First-principles data

- hydroxylated m-ZrO2(-111) surface (4.5 bridging OH/nm²), full inhibitor layer of butylphosphonic acid (bound by BuPO3H2 + OH* → PC4H10O3* + H2O), 1.33 nm² cell, 4.5 molecules per nm²: r2SCAN+rVV10 (remark: some protons have moved) covered area fraction (van der Waals spheres) 0.98, diameter of the largest gap in the layer 0.8 angstrom, ⟨z_top⟩ of the adsorbed molecules relative to the surface 6.8 angstrom
- CF4 adsorbed on silicon (100)-(2×1) terminated with one F per dimer atom, coverage 0.85 per nm², intact: r2SCAN+rVV10 net Bader charge of the adsorbate -0.01 e, VL shift upon adsorption -0.08 eV
- lone Pb atom on free-standing defective graphene with a two-atom vacancy: HSE06+rVV10 on r2SCAN+rVV10 geometries (remark: the same calculation in r2SCAN+rVV10 missed its lab check) E_sheet + E_free atom − E_sheet+atom at the most stable site 2.86 eV, ΔE_min (ref. adatom on pristine sheet) -2.41 eV
- MeCpH adsorbed on Al/Sc-terminated Al3Sc(111), MeCpH: 1-methylcyclopentadiene: r2SCAN+rVV10//rev-vdW-DF2 (remark: the same calculation in rev-vdW-DF2 missed its lab check) binding energy to the surface (negative if bound) -1.34 eV, formation energy ΔEf with respect to gaseous CH4 and H2 5.97 eV
- boron–oxygen neutral-atom pair in isolation, lowest electronic state found, spin-unrestricted: scalar-relativistic r2SCAN twice the total spin projection (2S_z) at 0.05 Å 1, twice the total spin projection (2S_z) at 0.07 Å 1, twice the total spin projection (2S_z) at 0.1 Å 1, twice the total spin projection (2S_z) at 0.125 Å 1, twice the total spin projection (2S_z) at 0.15 Å 1, twice the total spin projection (2S_z) at 0.2 Å 1
- the gas-phase reaction Bi(iPr)3 → BiH(iPr)2 + propene: transition-state theory on r2SCAN-D4//ωB97M-V (remark: not checked against measurements) log10 k_uni (s⁻¹) in the high-pressure limit at 200 °C -8.3, log10 k_uni (s⁻¹) in the high-pressure limit at 300 °C -4.4, log10 k_uni (s⁻¹) in the high-pressure limit at 400 °C -1.7
- beta-Ga2O3 (C2/m, #12), substitutional tungsten impurity at the gallium site, on the Ga site with 6 O neighbours at a mean 2.00 Å, net spin 1 μB at charge +2 and 2 μB at charge +1: HSE06 hybrid DFT (remark: the host also self-traps holes; such energies were too low in their lab check) Eem for hole capture at q = +1 (vertical, if radiative) 1.97 eV, Franck-Condon photoionization energy for hole release from charge +2 4.00 eV
- a-SiO2 with an OH site density of 4.1 sites/nm², Mo(CO)6 adsorbed on a full inhibitor layer of acetic acid (bound by AcOH + OH* → C2H3O2* + H2O; 3.4 per nm²), 1.45 nm² cell: transition-state theory on optB88-vdW//r2SCAN+rVV10 (remark: not checked against measurements; one patch of a glass that a learned potential made; the slab has a lower form; with estimated vibrations) activation energy for molecular desorption from the Arrhenius equation at 250 °C 0.73 eV, lg(k_des/s⁻¹), molecular desorption, T = 150 °C 7.6, lg(k_des/s⁻¹), molecular desorption, T = 250 °C 9.3, lg(k_des/s⁻¹), molecular desorption, T = 350 °C 10.5
- Mo(110) slab with a p(2×1) array of O adatoms in threefold-coordinated hollows (½ monolayer), Mo atom (in C6H6Mo; bonded to 6 C, and to O and 3 Mo of the surface) of reacted Mo(C6H6)2 (split into C6H6Mo (on Mo and O) and C6H6 (with no bond to the surface)), coverage 0.89 per nm²: PBEsol ΔSCF on r2SCAN+rVV10 geometries (remark: not checked against measurements; other products may be lower; less sure for a transition metal in a compound) Mo 3d5/2 binding energy shift relative to Mo bonded to 12 C in gas-phase Mo(C6H6)2, with the work function of the adsorbate-free surface added 0.17 eV
- NH2- and NH-covered beta-phase Si3N4(0001) (6.0 and 6.0 per nm², respectively), C atom (in C6H19HfN4; bonded to 3 H and C; one of 2 alike) of the adsorbed product of the step N-Hf(NEtMe)3* + N2H4 → N-Hf(NEtMe)2(NHNH2)* + HNEtMe (earlier: Hf(NEtMe)4 binds at N-H and loses NEtMe as HNEtMe), coverage 0.67 per nm²: r2SCAN+rVV10 (remark: the product may have lower forms) carbon–hydrogen bond length 1.09 angstrom, bond length d(C-C) 1.52 angstrom, height above the topmost non-hydrogen atom of the adsorbate-free surface 2.2 angstrom
- clean (0001) surface of ruthenium, reaction CoCp(CO)2 → Co(C5H5)(CO)* + CO* (CoCp(CO)2 = dicarbonyl(cyclopentadienyl)cobalt) at a full inhibitor layer of aniline (bound by aniline → C6H6N* + ½ H2; 1.9 per nm²), less one molecule per cell,, 1.57 nm² cell: rev-vdW-DF2//r2SCAN+rVV10 (remark: not checked against measurements) ETS − E(separated reactants) -3.01 eV, activation energy from the adsorbed state 0.47 eV, reaction energy with the products still adsorbed, referenced to the separated reactants -3.82 eV
- 2H-MoS2 (P63/mmc), Ga on Mo's site: HSE06 hybrid DFT (remark: not checked against measurements) no-phonon line energy for electron trapping by the defect in charge state 0 1.02 eV, reorganisation energy λ for electron capture by a centre of charge 0 0.02 eV, luminescence band maximum for radiative capture of an electron by the defect with charge 0 0.99 eV, full width at half maximum of the emission band at room temperature for electron capture at charge 0 0.08 eV
- the aqueous oxidation of the Si-Si bond of SiH2(OH)-SiH(SiH3)2 (a cluster model of silicon) by peracetic acid, 3 further explicit waters, etchant at 1 mol/L, multistep oxidation: ωB97M-V/C-PCM//B3LYP-D4 (remark: this method missed its lab check; the change with temperature is unreliable) lg(k/s⁻¹) per bond from Eyring theory at 80 °C and c(etchant) = 1 mol/L -1.8
- amorphous InGaZnO4 (cooled at 3 K/ps), O atom (bonded to 2 In and 1 Zn; 3.64 Å from the defect) at an O vacancy holding one H (charge +1; as H on metal; the missing O was bonded to 2 Ga and 1 Zn; nearest metals Ga at 1.8 Å, Ga at 2.0 Å, Zn at 2.7 Å, Zn at 2.9 Å and Zn at 3.2 Å): LAK on r2SCAN geometries (remark: such values missed their lab check; a learned potential made the glass) NQCC C_Q for ¹⁷O 4.27 MHz
- the gas-phase dissociative electron attachment e⁻ + Rh(MeCp)(C2H4) → Rh(MeCp)⁻ + C2H4: r2SCAN-D4//ωB97X-D3(BJ) (remark: not checked against measurements) thermodynamic threshold energy at 0 K 1.39 eV
- clean NiAl(110), S atom (in F3S; bonded to 3 F, and to Ni of the surface) of reacted SF6 (split into F3S (on Ni) and 3 × F (on Al)), coverage 1.08 per nm²: r2SCAN on r2SCAN+rVV10 geometries (remark: other products may be lower) net Bader charge of the sulfur atom in the ground state 2.06 e, q_Bader(S) with the core hole (hole charge included) 1.31 e, adsorbate Bader electron gain in the core-hole state (overstates charge transfer) 1.18
- GaF3(01-12) at its fivefold site, ligand transfer F* + Si(CH3)4 → CH3* + SiF(CH3)3, which hands CH3 to a top Ga atom (originally bonded to 5 F), 2.01 nm² cell: ωB97M-V//r2SCAN+rVV10 (remark: not checked against measurements) ΔE_ads before reaction (negative if bound) -0.99 eV, ΔE_rxn (separated reactants → separated products) -0.12 eV, reaction energy before product desorption, relative to the separated reactants -1.63 eV, E_des(product) 1.51 eV
- baddeleyite-type HfO2, interstitial titanium atom, charge +3, spin 1/2, about C1 symmetry, nucleus: Hf with 7 O at 2.02 to 2.28 Å, 3.44 Å from the atom with the most spin: DD-PBE0 on HSE06 geometries (remark: hardly checked against measurements for such a metal; the isotropic part lacks core polarization) ¹⁷⁷Hf Fermi contact hyperfine interaction 6.19 MHz, ¹⁷⁷Hf anisotropic hyperfine parameter b (A∥ = a + 2b) 0.33 MHz
- gaseous GeH3Me, name: methylgermane: ωB97M-V//ωB97X-D3(BJ) energy change of the cation on relaxation from the neutral geometry (cation consists of weakly bound fragments) -1.57 eV
- TiN(001)/a-HfO2/a-SiO2/TiN(001) with 1.7 nm⁻² of excess O, O atom (bonded to 2 Hf at 1.91 to 1.97 Å with an angle of 135°; 4.7 Å into the amorphous HfO2 from the electrode's outer plane) in a stack: PBEsol ΔSCF on r2SCAN geometries (remark: atoms' shifts narrowly missed their lab check; one small model of the interface; the shift's zero is unsure by a few tenths of an eV) O 1s binding energy shift relative to the average in amorphous HfO2 at 3 to 5.5 Å from the metal -0.45 eV, initial-state O 1s binding-energy shift, referenced to the average in the a-HfO2 at 3–5.5 Å from the metal -0.46 eV, screening contribution to the O 1s binding energy shift relative to the average at 3–5.5 Å from the metal in amorphous HfO2 0.01 eV
- amorphous WO3 with 4.1 × 10¹⁴ OH/cm² (model of W native oxide), reaction OH* + Hacac → acac* + H2O (Hacac = acetylacetone (enol)), 1.46 nm² cell, gas at 10 Pa: transition-state theory on HSE06-D3(BJ)//r2SCAN+rVV10 (remark: r2SCAN+rVV10 missed its lab check on sticking probabilities; one patch of a glass that a learned potential made; other bonds change too; with estimated vibrations) log10 of the site-normalized net reaction rate in s⁻¹ at 150 °C, with competing channels neglected -5.4, log10 of the site-normalized net reaction rate in s⁻¹ at 250 °C, with competing channels neglected -4.7, log10 of the site-normalized net reaction rate in s⁻¹ at 350 °C, with competing channels neglected -4.2, log10 of the site-normalized net reaction rate in s⁻¹ at 450 °C, with competing channels neglected -3.8
- the gas-phase dissociative electron attachment e⁻ + C2H5Cl → CH3CHCl + H⁻, parent molecule: chloroethane: r2SCAN-D4//ωB97X-D3(BJ) (remark: not checked against measurements) thermodynamic threshold energy at 0 K 3.18 eV
- aqueous Ge-H bond breaking on germanium (GeH(GeH3)2-H cluster) with NH3 as the etching species, 3 further explicit waters, etchant at 1 mol/L, direct path with no adduct: ωB97M-V/SMD//B3LYP-D4 (remark: this method missed its lab check; no saddle was found, so a constrained structure stands in for it) electronic energy of the first transition state relative to the separated reactants (Ge-N forms and Ge-H breaks) 120.5 kJ/mol
- CrB-type ScSi (Cmcm, #63): RPBE//rev-vdW-DF2 E_f -0.81 eV atom⁻¹